Calculated properties

With r²SCAN, we obtain for an O atom (bonded to 2 In and 1 Ga; 2.75 Å from the defect) at an O vacancy holding two H (charge 0; as two H on metals; the missing O was bonded to 2 In and 1 Ga; nearest metals Ga at 1.9 Å, Ga at 2.7 Å, In at 2.9 Å, Ga at 3.2 Å and In at 3.3 Å) in a-In-Ga-O (cation ratio In:Ga = 1:2) (remark: not checked against measurements; a learned potential made the glass; with the core hole its sign may differ) an initial-state O 1s core-level binding energy shift relative to the O average in the defect-free film of 0.06 eV and an initial-state O 1s core-level shift (CLS) from the same atom's binding energy in the pristine structure of 0.10 eV.

Calculations on an O atom (bonded to 2 Ga and 1 Zn; 3.19 Å from the defect) at interstitial H (charge -1; as a hydroxyl; nearest metals Zn at 2.4 Å, Zn at 2.4 Å, Zn at 2.5 Å, Zn at 2.6 Å and Ga at 2.7 Å) in a-Ga-Zn-O (cation ratio Ga:Zn = 1:1) with r²SCAN (remark: not checked against measurements; a learned potential made the glass; metals trap two of the electrons; includes a lasting rearrangement of the glass; without the cell's charged background, about 0.2 eV higher per unit of positive charge; with the core hole its sign may differ) yield an initial-state O 1s core-level binding energy shift relative to the O average in the defect-free film of 0.30 eV and an initial-state O 1s core-level shift (CLS) from the same atom's binding energy in the pristine structure of 0.07 eV.

With r²SCAN, we obtain for an O atom (bonded to 1 In and 2 Ga; 2.85 Å from the defect) (the higher in shift of 2 such) at an O vacancy holding two H (charge +2; as one H on metal and a hydroxyl; the missing O was bonded to 3 Ga; nearest metals Ga at 1.9 Å, Ga at 1.9 Å, Ga at 3.1 Å, Ga at 3.8 Å and Ga at 3.9 Å) in a-In-Ga-O (cation ratio In:Ga = 1:5) (remark: not checked against measurements; a learned potential made the glass; without the cell's charged background, about 0.2 eV higher per unit of positive charge; with the core hole its sign may differ) an initial-state O 1s core-level binding energy shift relative to the O average in the defect-free film of 0.55 eV and an initial-state O 1s core-level shift (CLS) from the same atom's binding energy in the pristine structure of 0.21 eV.

With r²SCAN, we obtain for an O atom (bonded to 2 In and 2 Zn; to 2 In and 1 Zn without the defect; 3.05 Å from the defect) at an O vacancy holding one H (charge -1; as H on metal; the missing O was bonded to 3 In and 1 Zn; nearest metals In at 1.9 Å, In at 2.1 Å, In at 2.6 Å, Zn at 2.7 Å and In at 2.9 Å) in a-In-Zn-O (cation ratio In:Zn = 2:1) (remark: not checked against measurements; a learned potential made the glass; it may ionize in a larger cell; metals trap two of the electrons, and in HSE06 such forms are almost never as stable as charge +1; without the cell's charged background, about 0.2 eV higher per unit of positive charge; with the core hole its sign may differ) an initial-state O 1s core-level binding energy shift relative to the O average in the defect-free film of 0.41 eV and an initial-state O 1s core-level shift (CLS) from the same atom's binding energy in the pristine structure of 0.35 eV.

With r²SCAN, we obtain for an O atom (of a hydroxyl; neighbours Ga at 1.92 Å (which has 4 O), Zn at 2.05 Å (3 O), Zn at 2.28 Å (5 O); H at 1.008 Å; 1.01 Å from the defect) at interstitial H (charge -1; as a hydroxyl; nearest metals Ga at 2.3 Å, Zn at 2.4 Å, Ga at 2.5 Å, Ga at 2.5 Å and Zn at 2.7 Å) in a-Ga-Zn-O (cation ratio Ga:Zn = 2:1) (remark: not checked against measurements; a learned potential made the glass; metals trap two of the electrons; includes a lasting rearrangement of the glass; without the cell's charged background, about 0.2 eV higher per unit of positive charge; with the core hole its sign may differ) an initial-state O 1s core-level binding energy shift relative to the O average in the defect-free film of 0.56 eV and an initial-state O 1s core-level shift (CLS) from the same atom's binding energy in the pristine structure of 1.94 eV.

Calculations on an O atom (bonded to 1 In, 1 Ga and 1 Zn; to 1 In, 2 Ga and 1 Zn without the defect; 3.49 Å from the defect) at an O vacancy (charge +2; the missing O was bonded to 2 Ga and 1 Zn; nearest metals Ga at 1.6 Å, Ga at 2.0 Å, Zn at 2.4 Å, Ga at 3.3 Å and Zn at 3.3 Å) in amorphous In-Ga-Zn oxide (In:Ga:Zn = 1:3:6) with r²SCAN (remark: not checked against measurements; a learned potential made the glass; includes a lasting rearrangement of the glass; without the cell's charged background, about 0.2 eV higher per unit of positive charge; with the core hole its sign may differ) yield an initial-state O 1s core-level binding energy shift relative to the O average in the defect-free film of -0.25 eV and an initial-state O 1s core-level shift (CLS) from the same atom's binding energy in the pristine structure of -0.07 eV.

With r²SCAN, we obtain for an O atom (bonded to 2 In and 2 Zn; 3.03 Å from the defect) at an O vacancy holding one H (charge +1; as H on metal; the missing O was bonded to 2 In and 2 Zn; nearest metals Zn at 1.9 Å, Zn at 2.0 Å, In at 2.2 Å, In at 2.4 Å and Ga at 3.3 Å) in amorphous In-Ga-Zn oxide (In:Ga:Zn = 5:1:3) (remark: not checked against measurements; a learned potential made the glass; without the cell's charged background, about 0.2 eV higher per unit of positive charge; with the core hole its sign may differ) an initial-state O 1s core-level binding energy shift relative to the O average in the defect-free film of -0.09 eV and an initial-state O 1s core-level shift (CLS) from the same atom's binding energy in the pristine structure of 0.00 eV.

Calculations on an O atom (bonded to 2 Ga and 2 Zn; to 2 Ga and 1 Zn without the defect; 3.47 Å from the defect) at an O vacancy (charge +2; the missing O was bonded to 4 Zn; nearest metals Zn at 1.9 Å, Zn at 2.0 Å, Zn at 2.2 Å, Zn at 2.5 Å and Zn at 3.4 Å) in amorphous In-Ga-Zn-O (In:Ga:Zn = 1:1:4) with r²SCAN (remark: not checked against measurements; a learned potential made the glass; includes a lasting rearrangement of the glass; without the cell's charged background, about 0.2 eV higher per unit of positive charge; with the core hole its sign may differ) yield an initial-state O 1s core-level binding energy shift relative to the O average in the defect-free film of 0.50 eV and an initial-state O 1s core-level shift (CLS) from the same atom's binding energy in the pristine structure of 0.12 eV.

Calculations on an O atom (bonded to 1 In and 2 Ga; 3.55 Å from the defect) at an O vacancy (charge +2; the missing O was bonded to 1 In, 1 Ga and 2 Zn; nearest metals Ga at 2.1 Å, Zn at 2.4 Å, In at 2.6 Å, Zn at 2.8 Å and In at 3.1 Å) in amorphous In-Ga-Zn-O (In:Ga:Zn = 2:1:2) with r²SCAN (remark: not checked against measurements; a learned potential made the glass; includes a lasting rearrangement of the glass; without the cell's charged background, about 0.2 eV higher per unit of positive charge; with the core hole its sign may differ) yield an initial-state O 1s core-level binding energy shift relative to the O average in the defect-free film of 0.51 eV and an initial-state O 1s core-level shift (CLS) from the same atom's binding energy in the pristine structure of 0.63 eV.

Calculations on an O atom (bonded to 2 Ga and 1 Zn; 2.03 Å from the defect) at an O vacancy with one H 3.1 Å away (charge -1; as H on metal; the missing O was bonded to 2 Ga and 1 Zn; the metals nearest to the vacant site are In at 1.8 Å, Zn at 2.1 Å, Ga at 2.7 Å, In at 3.0 Å and Ga at 3.1 Å) in amorphous In-Ga-Zn oxide (In:Ga:Zn = 1:1:2) with r²SCAN (remark: not checked against measurements; a learned potential made the glass; it may ionize in a larger cell; metals trap two of the electrons, and in HSE06 such forms are almost never as stable as charge +1; without the cell's charged background, about 0.2 eV higher per unit of positive charge; with the core hole its sign may differ) yield an initial-state O 1s core-level binding energy shift relative to the O average in the defect-free film of -0.43 eV and an initial-state O 1s core-level shift (CLS) from the same atom's binding energy in the pristine structure of -0.36 eV.

Calculations on an O atom (bonded to 1 In, 1 Ga and 1 Zn; 2.84 Å from the defect) at an O vacancy holding one H (charge -1; as H on metal; the missing O was bonded to 1 In and 2 Zn; nearest metals Zn at 1.8 Å, Zn at 2.0 Å, In at 2.1 Å, In at 3.3 Å and Ga at 3.4 Å) in amorphous In-Ga-Zn-O (In:Ga:Zn = 3:1:2) with r²SCAN (remark: not checked against measurements; a learned potential made the glass; it may ionize in a larger cell; metals trap two of the electrons, and in HSE06 such forms are almost never as stable as charge +1; without the cell's charged background, about 0.2 eV higher per unit of positive charge; with the core hole its sign may differ) yield an initial-state O 1s core-level binding energy shift relative to the O average in the defect-free film of -0.01 eV and an initial-state O 1s core-level shift (CLS) from the same atom's binding energy in the pristine structure of 0.05 eV.

With r²SCAN, we obtain for an O atom (bonded to 2 In and 1 Ga; 3.16 Å from the defect) at interstitial H (charge -1; as H on metal; nearest metals In at 1.8 Å, In at 2.3 Å, Ga at 2.4 Å, Ga at 2.6 Å and Ga at 2.9 Å) in a-In-Ga-O (cation ratio In:Ga = 3:1) (remark: not checked against measurements; a learned potential made the glass; it may ionize in a larger cell; usually not the lowest form at this charge; without the cell's charged background, about 0.2 eV higher per unit of positive charge; with the core hole its sign may differ) an initial-state O 1s core-level binding energy shift relative to the O average in the defect-free film of -0.33 eV and an initial-state O 1s core-level shift (CLS) from the same atom's binding energy in the pristine structure of -0.02 eV.

With r²SCAN, we obtain for an O atom (bonded to 1 In, 1 Ga and 2 Zn; 3.86 Å from the defect) at interstitial H (charge +1; as a hydroxyl; nearest metals Ga at 2.5 Å, Ga at 2.5 Å, Zn at 2.9 Å, In at 3.0 Å and In at 4.0 Å) in amorphous In-Ga-Zn-O (In:Ga:Zn = 1:2:1) (remark: not checked against measurements; a learned potential made the glass; includes a lasting rearrangement of the glass; without the cell's charged background, about 0.2 eV higher per unit of positive charge; with the core hole its sign may differ) an initial-state O 1s core-level binding energy shift relative to the O average in the defect-free film of 0.07 eV and an initial-state O 1s core-level shift (CLS) from the same atom's binding energy in the pristine structure of 0.09 eV.

With r²SCAN, we obtain for an O atom (bonded to 2 In and 2 Zn; to 1 In and 2 Zn without the defect; 3.99 Å from the defect) at an O vacancy (charge +2; the missing O was bonded to 1 In and 3 Zn; nearest metals Zn at 2.1 Å, Zn at 2.1 Å, In at 2.5 Å, Zn at 2.8 Å and In at 3.3 Å) in a-In-Zn-O (cation ratio In:Zn = 1:3) (remark: not checked against measurements; a learned potential made the glass; without the cell's charged background, about 0.2 eV higher per unit of positive charge; with the core hole its sign may differ) an initial-state O 1s core-level binding energy shift relative to the O average in the defect-free film of -0.35 eV and an initial-state O 1s core-level shift (CLS) from the same atom's binding energy in the pristine structure of 0.39 eV.

With r²SCAN, we obtain for an O atom (bonded to 1 In, 1 Ga and 2 Zn; 2.54 Å from the defect) at interstitial H (charge +1; as a hydroxyl; nearest metals Ga at 2.4 Å, In at 2.6 Å, In at 2.7 Å, Zn at 2.8 Å and In at 3.0 Å) in amorphous In-Ga-Zn-O (In:Ga:Zn = 3:1:1) (remark: not checked against measurements; a learned potential made the glass; without the cell's charged background, about 0.2 eV higher per unit of positive charge; with the core hole its sign may differ) an initial-state O 1s core-level binding energy shift relative to the O average in the defect-free film of 0.26 eV and an initial-state O 1s core-level shift (CLS) from the same atom's binding energy in the pristine structure of 0.05 eV.

Calculations on an O atom (bonded to 2 In and 1 Ga; 2.82 Å from the defect) at an O vacancy holding one H (charge +1; as H on metal; the missing O was bonded to 2 In and 2 Ga; nearest metals Ga at 1.8 Å, Ga at 2.1 Å, In at 2.5 Å, In at 2.6 Å and In at 3.6 Å) in amorphous In-Ga-Zn-O (In:Ga:Zn = 3:2:1) with r²SCAN (remark: not checked against measurements; a learned potential made the glass; without the cell's charged background, about 0.2 eV higher per unit of positive charge; with the core hole its sign may differ) yield an initial-state O 1s core-level binding energy shift relative to the O average in the defect-free film of -0.31 eV and an initial-state O 1s core-level shift (CLS) from the same atom's binding energy in the pristine structure of 0.23 eV.

With r²SCAN, we obtain for an O atom (bonded to 1 Ga and 3 Zn; 3.04 Å from the defect) at interstitial H (charge -1; as H on metal; nearest metals Zn at 1.6 Å, Zn at 1.7 Å, Zn at 2.0 Å, Zn at 2.7 Å and Zn at 3.4 Å) in a-Ga-Zn-O (cation ratio Ga:Zn = 1:2) (remark: not checked against measurements; a learned potential made the glass; usually not the lowest form at this charge; without the cell's charged background, about 0.2 eV higher per unit of positive charge; with the core hole its sign may differ) an initial-state O 1s core-level binding energy shift relative to the O average in the defect-free film of 0.31 eV and an initial-state O 1s core-level shift (CLS) from the same atom's binding energy in the pristine structure of 0.13 eV.

With r²SCAN, we obtain for an O atom (bonded to 2 In and 1 Ga; 3.17 Å from the defect) at an O vacancy with one H 2.1 Å away (charge -1; as H on metal; the missing O was bonded to 1 In and 2 Ga; the metals nearest to the vacant site are Ga at 1.4 Å, In at 1.7 Å, Ga at 2.5 Å, Ga at 3.4 Å and Ga at 3.4 Å) in amorphous In-Ga oxide (In:Ga = 1:1) (remark: not checked against measurements; a learned potential made the glass; the structure isn't a minimum in HSE06; metals trap two of the electrons, and in HSE06 such forms are almost never as stable as charge +1; without the cell's charged background, about 0.2 eV higher per unit of positive charge; with the core hole its sign may differ) an initial-state O 1s core-level binding energy shift relative to the O average in the defect-free film of -0.43 eV and an initial-state O 1s core-level shift (CLS) from the same atom's binding energy in the pristine structure of -0.11 eV.

With r²SCAN, we obtain for an O atom (bonded to 2 In and 1 Ga; 2.85 Å from the defect) at an O vacancy holding two H (charge 0; as two H on metals; the missing O was bonded to 3 In and 1 Zn; nearest metals In at 2.2 Å, Zn at 2.2 Å, In at 2.3 Å, In at 2.5 Å and Ga at 3.2 Å) in amorphous In-Ga-Zn-O (In:Ga:Zn = 4:1:1) (remark: not checked against measurements; a learned potential made the glass; with the core hole its sign may differ) an initial-state O 1s core-level binding energy shift relative to the O average in the defect-free film of 0.07 eV and an initial-state O 1s core-level shift (CLS) from the same atom's binding energy in the pristine structure of -0.01 eV.

With r²SCAN, we obtain for an O atom (bonded to 1 In, 1 Ga and 2 Zn; 3.41 Å from the defect) at an O vacancy (charge 0; the missing O was bonded to 2 In and 1 Zn; nearest metals Zn at 1.3 Å, In at 2.1 Å, In at 2.2 Å, Ga at 2.9 Å and Ga at 3.0 Å) in amorphous In-Ga-Zn-O (In:Ga:Zn = 2:1:3) (remark: not checked against measurements; a learned potential made the glass; with the core hole its sign may differ) an initial-state O 1s core-level binding energy shift relative to the O average in the defect-free film of 0.37 eV and an initial-state O 1s core-level shift (CLS) from the same atom's binding energy in the pristine structure of -0.20 eV.

Calculations on an O atom (bonded to 3 Ga; 2.63 Å from the defect) at an O vacancy holding one H (charge +1; as H on metal; the missing O was bonded to 3 Ga; nearest metals Ga at 1.6 Å, Ga at 2.8 Å, Ga at 3.0 Å, Ga at 3.1 Å and Ga at 3.3 Å) in amorphous Ga2O3 with r²SCAN (remark: not checked against measurements; a learned potential made the glass; without the cell's charged background, about 0.2 eV higher per unit of positive charge; with the core hole its sign may differ) yield an initial-state O 1s core-level binding energy shift relative to the O average in the defect-free film of 0.81 eV and an initial-state O 1s core-level shift (CLS) from the same atom's binding energy in the pristine structure of 0.62 eV.

With r²SCAN, we obtain for an O atom (bonded to 4 In; 2.99 Å from the defect) at an O vacancy (charge 0; the missing O was bonded to 4 In; nearest metals In at 2.0 Å, In at 2.1 Å, In at 2.3 Å, In at 2.8 Å and In at 3.4 Å) in non-crystalline In₂O₃ (remark: not checked against measurements; a learned potential made the glass; the structure isn't a minimum in HSE06; it may ionize in a larger cell; with the core hole its sign may differ) an initial-state O 1s core-level binding energy shift relative to the O average in the defect-free film of 0.19 eV and an initial-state O 1s core-level shift (CLS) from the same atom's binding energy in the pristine structure of 0.22 eV.

With r²SCAN, we obtain for an O atom (bonded to 2 Ga and 2 Zn; 3.27 Å from the defect) at an O vacancy holding one H (charge -1; as H on metal; the missing O was bonded to 1 Ga and 2 Zn; nearest metals Ga at 1.5 Å, Zn at 1.5 Å, Zn at 1.9 Å, Zn at 3.1 Å and Zn at 3.2 Å) in a-Ga-Zn-O (cation ratio Ga:Zn = 1:5) (remark: not checked against measurements; a learned potential made the glass; it may ionize in a larger cell; metals trap two of the electrons, and in HSE06 such forms are almost never as stable as charge +1; without the cell's charged background, about 0.2 eV higher per unit of positive charge; with the core hole its sign may differ) an initial-state O 1s core-level binding energy shift relative to the O average in the defect-free film of 0.41 eV and an initial-state O 1s core-level shift (CLS) from the same atom's binding energy in the pristine structure of -0.36 eV.

Calculations on an O atom (bonded to 2 In and 1 Ga; to 3 In and 1 Ga without the defect; 4.00 Å from the defect) at interstitial H (charge -1; as a hydroxyl; nearest metals In at 2.6 Å, In at 2.6 Å, Ga at 2.8 Å, Ga at 2.9 Å and In at 2.9 Å) in a-In-Ga-O (cation ratio In:Ga = 2:1) with r²SCAN (remark: not checked against measurements; a learned potential made the glass; it may ionize in a larger cell; metals trap two of the electrons, and in HSE06 such forms are almost never as stable as charge +1; includes a lasting rearrangement of the glass; without the cell's charged background, about 0.2 eV higher per unit of positive charge; with the core hole its sign may differ) yield an initial-state O 1s core-level binding energy shift relative to the O average in the defect-free film of -0.20 eV and an initial-state O 1s core-level shift (CLS) from the same atom's binding energy in the pristine structure of -0.10 eV.